r²SCAN+rVV10 predicts that 2D α-In2Se3-like AlGaSeTe2 with the bottom-to-top atomic sequence Te-Al-Se-Ga-Te (relaxed from a polar seed structure with metal-anion tetrahedra below and octahedra above) (remark: not checked against measurements; the polar form is unstable; another form is lower than the polar one) has a vertical distance between the topmost and bottommost atoms of 6.52 Å, a height of the middle anion above the metals' mean of 0.366 Å, an out-of-plane polarization P_2D (positive upward) of -8.31 pC/m and an electrostatic potential jump across the slab, top minus bottom vacuum of -0.938 V. r²SCAN+rVV10 gives one Cl atom on free-standing graphene with a 21.8° tilt boundary of pentagons and heptagons (where it lands) a guest harmonic frequency ω (highest mode, sheet held rigid) of 199 cm⁻¹, a harmonic vib. freq. of the guest (2nd highest, frozen host) of 130 cm⁻¹ and a harmonic frequency of the adsorbate's 3rd highest mode (substrate held fixed) of 100 cm⁻¹. DD-PBE0 on HSE06 geometries predicts that N on O's site next to Ta on Zr's site in monoclinic ZrO2 [P21/c] (charge +1, spin 1/2, on the O site with 3 Zr at a mean 2.09 Å, about C1 symmetry, nucleus: Ta with 6 O at 1.93 to 2.20 Å and 1 N at 2.03 Å, part of the defect, 2.03 Å from the atom with the most spin) (remark: transition-metal guests' couplings missed their lab check; this charge is never the stable one; the isotropic part lacks core polarization) has an axial component b of the ¹⁸¹Ta hyperfine tensor (A∥ = A_iso + 2b) of -3.29 MHz. HSE06 hybrid DFT predicts that CaCuSn [No. 44] (r2SCAN-optimized geometry with lattice parameters a < c < b) has a ⟨vF⟩ of 6.20 ×10⁵ m/s. HSE06 on r²SCAN geometries predicts that an In atom (neighbours O at 2.01, 2.05, 2.25 and 2.54 Å; nearest metal In at 3.24 Å; 2.13 Å from the defect) with the most spin in its sphere at an O vacancy (charge +1; the missing O was bonded to 2 In and 2 Zn; nearest metals Zn at 2.1 Å, In at 2.1 Å, Zn at 2.2 Å, In at 2.3 Å and Ga at 3.7 Å) in amorphous In-Ga-Zn oxide (In:Ga:Zn = 5:1:6) (remark: not checked against measurements; a learned potential made the glass; the structure isn't a minimum in HSE06; it may ionize in a larger cell; this method's Ga and In couplings were 30 to 70% too small in two measured radicals; the isotropic part lacks core polarization; this form is never the stable one in HSE06) has an isotropic hyperfine parameter a for In-115 of 2787 MHz, a smallest-magnitude principal value of the ¹¹⁵In hyperfine tensor of 2718 MHz, an intermediate-magnitude principal value of the ¹¹⁵In hyperfine tensor of 2723 MHz and a principal value of A(¹¹⁵In) with the largest magnitude of 2921 MHz. r²SCAN+rVV10 gives the reaction N-H* + N-Mg(C5H5)* → (N)2Mg* + CpH (later ligand exchange; following N-H* + MgCp2 → N-Mg(C5H5)* + CpH; the grafted Mg is bonded to one N and two NH2 of the surface) on β-phase Si3N4(0001) at coverages of 6.0 NH2 nm⁻² and 6.0 NH nm⁻² (1.50 nm² supercell) a Hirshfeld charge Q_Hirsh (reacting H, TS) of 0.05 e, a Hirshfeld charge Q_Hirsh (reacting Mg, TS) of 0.47 e, an E_HOMO (slab, vs. vacuum, after reaction, any gas product removed) of -3.92 eV, an E_LUMO of the reacted slab vs. vacuum (any gas-phase product removed) of -0.80 eV and a reaction-induced change in the cell's outward surface dipole, with any gaseous byproduct removed, relative to the surface before the step of 0.89 e Å. HSE06 hybrid DFT predicts that an Ir atom occupying an Al lattice site in corundum (aluminum(III) oxide) (charge +1, spin 1/2, about C3 symmetry, nucleus: O with 3 Al at 1.85 to 2.01 Å and 1 Ir at 1.97 Å, 1.97 Å from the atom with the most spin, mean of 3 alike) has an a_iso(¹⁷O) of -5.64 MHz, a ¹⁷O anisotropic HFCC A_aniso (A∥ = A_iso + 2A_aniso) of -9.47 MHz, a ¹⁷O nuclear quadrupole coupling e²Qq/h of -4.93 MHz, an electric field gradient asymmetry parameter of 0.47, a local spin population from Voronoi analysis of 0.051 electrons and a s contribution to the site's PAW-sphere spin magnetisation of 0.001 electrons. HSE06 on r²SCAN geometries gives an O atom (bonded to 2 In and 2 Ga; to 2 In and 1 Ga without the defect; 2.90 Å from the defect) at an O vacancy holding one H (charge -1; as H on metal; the missing O was bonded to 1 In, 1 Ga and 2 Zn; nearest metals Ga at 1.7 Å, Zn at 1.9 Å, Zn at 1.9 Å, In at 2.6 Å and Ga at 3.2 Å) in amorphous In-Ga-Zn oxide (In:Ga:Zn = 4:2:3) (remark: such values missed their lab check; a learned potential made the glass; metals trap two of the electrons, and in HSE06 such forms are almost never as stable as charge +1) a ¹⁷O quadrupole coupling constant (C_Q) of 2.84 MHz. r2SCAN meta-GGA gives one additional Br atom incorporated in an amorphous Ti42Si8N50 matrix (in one cell, at the highest saddle of the easiest endless path, with nearby atoms Ti 2.33, Si 2.39, Ti 2.49, Ti 2.55, N 2.60, N 2.65, N 2.66 Å away, without zero-point energy) (remark: not checked against measurements; an unconverged hop may be higher; for H in metallic glasses such barriers are mostly above the measured ones; a learned potential made the glass) an activation energy of permeability (per atom, from Br2 gas) of 3.85 eV. RPBE on rescaled r²SCAN geometries predicts that the Al-F pair (Al on Ir's site and F off-centre on a vacant Ir site) in Ir [Fm-3m] (108-site supercell, 4.41 Å apart, on lattice sites 4.72 Å apart, sharing 1 host neighbour, F beside 3 Ir) (remark: the same calculation in r2SCAN missed its lab check on indium's pairs in Cu and Ag; may include binding to the vacancy beside F) has a pair binding energy (positive when binding is favorable) of 0.054 eV. HSE06 on r²SCAN geometries gives an H atom (of a hydroxyl; nearest O at 0.974 and 1.92 Å; its O has Ga at 1.99 Å (which has 5 O), Zn at 2.09 Å (5 O)) at interstitial H (charge -1; as a hydroxyl; nearest metals Ga at 2.5 Å, Ga at 2.5 Å, Ga at 2.5 Å, Zn at 2.6 Å and Ga at 3.2 Å) in amorphous Ga-Zn-O with Ga:Zn = 5:1 (remark: such values missed their lab check, which had only other elements; a learned potential made the glass; metals trap two of the electrons) a ²H quadrupole coupling constant C_Q of 0.267 MHz and a quadrupolar asymmetry parameter ηQ of 0.02. r2SCAN meta-GGA gives the V_C–Cl complex in Ti2AlC [No. 194] (remark: not checked against measurements) a log10 of the vacancy-to-host-atom ratio at which half of the chlorine is trapped at 100 °C of -32.9, a log10 of the vacancy-to-host-atom ratio at which half of the chlorine is trapped at 400 °C of -18.3 and a log10 of the vacancy-to-host-atom ratio at which half of the chlorine is trapped at 800 °C of -11.5. RPBE predicts that Zn at the coincidence boundary between Mo (110) and 3C-SiC (111) terminated by Si (Γ = 1/0.84 atoms/nm², 6:5 interface supercell, twisted by 19.5°, SiC lattice strained 2.3% and 0.2%) (remark: the same calculation in r2SCAN missed its lab check; an idealized interface, with no sites tried inside the SiC; includes a transfer of charge that parted faces wouldn't have) has a Rice-Wang change in work of separation per solute atom, solute on the SiC fracture surface (negative if embrittling) of -1.54 eV. HSE06 hybrid DFT gives a Ga vacancy near the Al2O3/Ga-terminated GaAs(001) interface (6.1 Å into the GaAs from interface 1, the upper cation-terminated (001) face of GaAs against Al2O3, at a site bonded to 4 As, Fermi level at the VBM of GaAs, against α-Ga) (remark: one site in one model; not converged with the cell's size; a hybrid's energy for a metal is a doubtful reference; not checked against measurements) a defect formation energy E_f for q = -2 of 4.58 eV and a defect formation energy E_f for q = -3 of 5.27 eV. rev-vdW-DF2 with HSE06 band edges predicts that a Gd atom occupying an Al lattice site in ScAl7N8 [No. 8] (atomically ordered alloy, substitution at the 2a Wyckoff site, 4 neighbouring N atoms, average site–N distance 1.91 Å, atoms exchanged with the pure elements) (remark: not converged with the cell's size; the guest's 4f shell is frozen; not checked against measurements) has a formation energy with the Fermi level at midgap of 1.49 eV and a stable charge state q at midgap EF of 0.00 e. BEEF-vdW on rev-vdW-DF2 geometries predicts that an ordered monolayer of the carboxylic acid C13H26O2 (R-COOH → RCOO* + H*, R = dodecyl, H* on a surface anion) on bare MgO(100) (remark: not checked against measurements; a small difference, which magnifies errors) has a grafting energy per additional molecule between grafting densities of 3.25 and 3.79 nm⁻² (negative = favourable) of -2.4 eV and a grafting energy per additional molecule between grafting densities of 3.79 and 4.55 nm⁻² (negative = favourable) of -2.5 eV.